| Crystal | Space group | Theory | Result | experiment |
|---|---|---|---|---|
| (210) L21 Co2MnSb surface | - | r²SCAN | E_vac − EF 4.12 eV | - |
| (12-34) trigonal Sc3ZnGa2 surface | P-3m1, #164 | r²SCAN | E_vac − EF 3.59 eV | - |
| Mn2Rh | Cmcm | r²SCAN | heat of formation -0.39 eV atom⁻¹ | - |
| beta-indium monoselenide | - | r2SCAN+rVV10 | bulk elastic modulus 28 GPa | InSe (γ, R3m): bulk modulus = 24 GPa (single crystal, single-crystal XRD) |
| K4Al3Si3O12Cl | P-43n | r²SCAN | density 2.28 g cm⁻³; energy relative to competing phases 3 meV per atom; cohesive energy Ec 5.72 eV atom⁻¹ | - |
| Y3ScO6 | Ia-3 | G₀W₀@r2SCAN (with r2SCAN's spin-orbit coupling added) | calculated min. direct gap (G0W0, incl. SOC) 5.90 eV; calculated energy of the minimum direct gap above Eg in G₀W₀ with SO coupling 0.00 eV | - |
| tetragonal Ba2SeO5 | I4mm, #107 | r²SCAN | volume 17.1 Å^3/atom | - |
| (001) monoclinic NaBaPS4 surface | P21/m, #11 | r2SCAN+rVV10 | surface energy γ 0.27 J/m^2 | - |